Within DFT (r2SCAN), monoclinic RbKCO$_{3}$ (C2/c, monoclinic) is found to have a density of 3.12 g cm⁻³, a formation energy ΔE$_{cp}$ relative to the most competing phases of -8 meV atom⁻¹ and an atomization energy per atom of 4.85 eV atom⁻¹.